First-principles data

Compound	Space group	System	Method	Result
triclinic Ru3Al2Si3	P-1, No. 2	Al_Si defect, site 2i at 0.46 0.58 0.65, in the growth that favours it most	r2SCAN with HSE06 band edges	formation energy with Fermi level at valence band top (charge 0) 0.18 eV; formation energy with Fermi level at valence band top (charge -1) 0.18 eV
rutile zinc fluoride	P42/mnm, No. 136	Va_F defect, in the growth that favours it most	r2SCAN with HSE06 band edges	formation energy with Fermi level at valence band top (charge +1) -3.37 eV; formation energy with Fermi level at valence band top (charge 0) 1.87 eV; formation energy with Fermi level at valence band top (charge -1) 6.35 eV